free-standing (001) slab of monoclinic (P21/c) Hf0.5Zr0.5O2 with 6 cation layers, Hf and Zr in alternate planes, 2×1 cell, bare, doped with 1 Si for Hf per 53 Å² cell, dopants in the second cation layer at the face with the lower vacuum level before doping | PBEsol on r2SCAN+rVV10 geometries (remark: the same calculation in r2SCAN+rVV10 missed its lab check) | segregation energy from the film's middle (negative if favorable): -0.024 eV per Si
antipolar Pbca ZrO2 (001) slab in vacuum (6 cation layers), hkl with respect to a = 10.1 Å, b = 5.3 Å, c = 5.1 Å, bare surfaces, 1 Si on Zr sites per 53 Å² supercell, dopants in cation layer 2 from the surface | LDA on r2SCAN+rVV10 geometries (remark: the same calculation in r2SCAN+rVV10 missed its lab check) | segregation energy from the film's middle (negative if favorable): -1.321 eV per Si